orthorhombic AlGa2Ir2NiHf3 (Amm2, No. 38)
functional: DFT (r2SCAN)
average Bader charge of Hf: 1.70 e
average Bader charge of Ni: -1.59 e
average Bader charge of Ir: -2.35 e
average Bader charge of Ga: -0.15 e
average Bader charge of Al: 1.50 e

monoclinic Cd2TlNaBr6 (C2/c, No. 15)
functional: r2SCAN+rVV10
average Bader charge of Na: 0.88 e
average Bader charge of Tl: 0.69 e
average Bader charge of Cd: 1.04 e
average Bader charge of Br: -0.61 e

tetragonal ZnAu5Mg (P4/mmm, No. 123)
functional: DFT (r2SCAN)
average Bader charge of Mg: 1.65 e
average Bader charge of Au: -0.46 e
average Bader charge of Zn: 0.63 e

hexagonal Al6Zr2Sc (P6/mmm, No. 191)
functional: DFT (r2SCAN)
average Bader charge of Sc: 1.35 e
average Bader charge of Zr: 1.07 e
average Bader charge of Al: -0.58 e